With PET-MAD-S 1.6 (machine-learned potential), we obtain for Ga4B2As5Sb [P3m1] a formation energy of -0.14 eV per atom.